crystal	symmetry	method	atomic volume [Å^3/atom]
Sc7Tl3	Cmmm	r2SCAN	23.2